First-principles data

formula  space group  case  theory  result
Sc10Ge6C (10-11) surface  P-31m  outermost layer Sc, subsurface Ge  r2SCAN  outer atoms move out from slab middle (Sc) -0.20 Å
SrFe2P2 (103) surface  I4/mmm  outermost layer Fe, subsurface P  r2SCAN  moment within spheres of topmost atoms (Fe) 2.75 μB
Ga2GeO5  Cmcm  self-trapped hole  r2SCAN  trapping energy 0.74 eV; level above valence band 2.14 eV; distortion energy 1.40 eV; hopping barrier 0.28 eV
Zr2CoP (001) surface  P21/m  outermost layer Zr, subsurface P  r2SCAN  moment within spheres of topmost atoms (Co) 0.01 μB